Computed values

We ran DFT (PBEsol) on interstitial fluorine in an a-Ta$_2$O$_5$ stack contacted on both sides by TiN(001) electrodes, with an O excess of 5.2 nm⁻² (2.0 Å from the electrode's outer plane at interface 1, 8.6×10¹³ per cm²) (remark: one site in one model) and found that its number of Bader electrons that the electrode gains from the defect is -0.44 and its Bader charge of the F atom is -0.64 e.